Computed values

r²SCAN gives PtThO (space group P4/nmm) an atomic volume of 18.2 Å³/atom.
r²SCAN predicts that monoclinic ZnIn2As2Te (110) (space group Cc) has a surface energy per unit area of 0.53 J/m².
r²SCAN gives W19MoSi4 (space group P4mm) an atomic volume of 15.3 Å³/atom.
r²SCAN predicts that monoclinic ScNi2Pd4 (space group P21/m) has a modulus of rigidity of 59 GPa and a Young modulus of 158 GPa.
r2SCAN+rVV10 predicts that NiAuO2(NO3) (space group P-1) has a formation energy of -0.43 eV/atom.
r2SCAN+rVV10 predicts that orthorhombic Cs4CuGaTe4 (space group I222) has a formation energy of -0.97 eV/atom.
r²SCAN predicts that monoclinic La3Au5Si2 (space group P21/m) has an atomic volume of 23.2 Å³/atom.
r2SCAN+U gives hexagonal KFeSiO4 (space group P63) a max. atomic moment of 3.81 μB, a spontaneous magnetization of 0.00 T and a magnetic energy difference ΔE = E_other − E_FM (lowest-energy other order) of -9 meV per magnetic atom.